Computed values

| formula | symmetry | system | functional | remark | result |
|---|---|---|---|---|---|
| Mo₂C | P3̄1m | Ti replacing Mo, 1 in 18 | r2SCAN+SOC | doubtful: it includes the strain energy of another functional's geometry | substitution energy -1.60 eV |
| Pd3Au2AgSn6 | C2/m | - | DFT-PBEsol | - | density of states N(E) averaged over approximately E_F ± 0.4 eV 0.369 states/eV per atom |
| NbTi₅(010) | Amm2 | 8.2 Å film | DFT-PBEsol | - | γ_surf 2.01 J m-2 |
| MnSb4Se7 | C2/m | - | PBEsol+DMFT | not the ground state | max. long-lived d moment (PM state) 4.761 μ_B; maximum short-time (τ = 0) d-shell moment 4.788 μ_B |
| Ru₂WTa₃ | P4/mmm | - | DFT-PBEsol | - | incompressibility 269 GPa |
| Fe₄ScAs₂(100) | P4₂/mnm | 10.4 Å film | DFT (LDA) | doubtful: it includes the strain energy of another functional's geometry | γ_surf 2.18 J m-2 |
| Pt₃RhNb | Cmcm | - | DFT-r2SCAN | - | formation energy per atom -0.59 eV atom⁻¹ |
| Ti2NbSn | Ama2 | (110) surface, 8.5 Å film | DFT-PBEsol | - | density of states N(E) averaged over approximately E_F ± 0.2 eV 1.350 states/eV per atom |
| In3Se4 | R-3m | Zr substituting for In (3-fold site), 1 in 12 | rVV10 | - | a-axis length 4.095 Å; lattice parameter c 38.52 Å; average bond length at the dopant site (3 nearest neighbors) 2.637 Å; change in cell volume per atom 0.608 % |
| Pb3SnSe4 | P4/mmm | (110) surface, 9.1 Å film | DFT-r2SCAN | doubtful | γ_surf 0.23 J m-2 |
| BaSrPBr | R3m | (11-20) surface, 6.8 Å film | DFT-HSE06 | - | theoretical min. direct gap 1.286 eV |
| BaSrPd2P2 | P-3m1 | (11-20) surface, 4.1 Å film | DFT-r2SCAN | - | nearest-neighbor distance averaged over all atoms 2.504 Å; height difference between the highest and lowest nuclei in the film 3.361 Å; shortest interatomic distance d_min 2.252 Å |